{"formula": "3C-CSi", "case": "Ag substitutional on Si, 3C polytype, charge -2, spin 1/2, about C3v symmetry, nucleus: Si with 4 C at 1.82 to 1.90 Å, 4.97 Å from the atom with the most spin, mean of 3 alike", "xc": "PBEsol on HSE06 geometries", "remark": "a mean over unlike nuclei or directions; the isotropic part lacks core polarization", "Si-29 contact hyperfine constant [MHz]": -2.88, "b(²⁹Si) (A∥ = a + 2b) [MHz]": -0.75}
{"formula": "diamond cubic Si", "case": "Se-Au pair (Se(Si)–Au(Si)), charge +2, spin 1/2, about Cs symmetry, nucleus: Si with 4 Si at 2.35 to 2.37 Å, 7.82 Å from the atom with the most spin, mean of 2 alike", "xc": "DD-PBE0 on HSE06 geometries", "remark": "the isotropic part lacks core polarization", "Si-29 contact hyperfine constant [MHz]": -8.72, "b(²⁹Si) (A∥ = a + 2b) [MHz]": -2.63}